CaSrNCl(11-20) [R3m], 11.2 Å thick film / LDA (remark: doubtful: it includes the strain energy of another functional's geometry) / surface formation energy: 0.96 J/m^2
PtCoSi [F-43m] / MACE-MPA-0 (machine-learned potential) / cell volume per atom: 13.9 Å^3/atom
ordered Hf0.2Ti0.8C [C2/m], V(C)^{0} center (next to 2 Hf and 4 Ti), 30-atom simulation cell, with respect to the elemental phases / PBEsol / energy of formation: 0.85 eV
SrRhF6 [R-3m], (11-20) surface, 10.8 Å film / r2SCAN (remark: doubtful: the smearing may have much effect on the result) / EA: 7.70 eV
Mo3K2As3 [P-6m2], Mo(i)^{0} center, 32-atom simulation cell, with respect to the elemental phases / r2SCAN / energy of formation: 2.45 eV
Pd3K2Te4(001) [Fmmm], 20.2 Å thick film / r2SCAN+SOC / EA: 3.09 eV
MoCu2Se4 [I-42m], W(Mo) center, substituted fraction x = 1/5 / PBEsol+DMFT / largest long-lived d-shell local moment in the paramagnetic state: 0.005 μB / maximum short-time (τ = 0) d-shell moment: 1.754 μB
tetragonal double perovskite WZnSr2O6(100), 5.5 Å thick film / HSE12s / EA: 1.40 eV
SnSi4C2Ge3 [Imm2] / HSE06 (remark: doubtful: it includes the strain energy of another functional's geometry) / heat of formation: 0.32 eV atom⁻¹
Al3CuFe2, (110)-oriented slab, ≈8 Å thick, Cu → Au substitution at the outermost Cu sites / HSE12s / magnetization M: 0.87 μB/atom
Al8PNAs2Bi2Sb2 [Pm] / PBEsol (remark: doubtful: the cells may differ in a second way, such as a distortion that only some of them made, so their differences needn't come from the stated change) / calculated VBM–CBM gap: 0.00 eV
W5GeSi9 [I4mm] / HSE06 / heat of formation: -0.32 eV atom⁻¹
ZnAgSr2(110) [P4/mmm], 10.9 Å thick film / r2SCAN / surface formation energy: 0.57 J/m^2
Hg2Cd3STe4 [P1], Al(Cd) center (next to 4 Te), substituted fraction x = 1/9 / r2SCAN / calculated maximum bandgap in the neighbourhood of the Fermi energy: 0.366 eV / calculated gap between the highest occupied and lowest unoccupied levels: 0.000 eV
CdVI4 [C2/m], two-dimensional structure, 1 monolayer / HSE06+D3 / largest atomic spin magnetic moment: 2.680 μB
IrTi3(110) [Fm-3m], 4.4 Å thick film / r2SCAN+SOC / work function Φ: 4.14 eV
NbO2 [P21/c] / PBEsol+DMFT / largest long-lived d-shell local moment in the paramagnetic state: 0.000 μB / maximum short-time (τ = 0) d-shell moment: 1.403 μB
BaZn2Al [R-3m], (11-20) surface, 8.8 Å film / HSE12s / density of electronic states g(E) within roughly 0.2 eV on either side of the Fermi level: 0.570 states/eV per atom
BiInSe3 [Pnma], (100) surface, 4.9 Å film / WC / calculated smallest valence-to-conduction band gap at the same k-point: 0.884 eV
CuAuPd3(001) [C2/c], 4.5 Å thick film / LDA (VWN) (remark: doubtful: it includes the strain energy of another functional's geometry) / surface formation energy: 1.76 J/m^2
Be4NaAs3 [P4/mmm], Li(Na) center, substituted fraction x = 1/8 / LDA (remark: doubtful: it includes the strain energy of another functional's geometry) / substitution energy: 0.33 eV
Bi2OS2 [C2/m] / r2SCAN+rVV10 (remark: doubtful: it includes the strain energy of another functional's geometry) / heat of formation: -0.78 eV atom⁻¹
In3PAs2 [P-3m1] / optB86b-vdW (remark: doubtful: it includes the strain energy of another functional's geometry) / heat of formation: -0.04 eV atom⁻¹
Mg2SeTe [P3m1], (11-20) surface, 6.6 Å film / HSE06 / surface formation energy: 0.37 J/m^2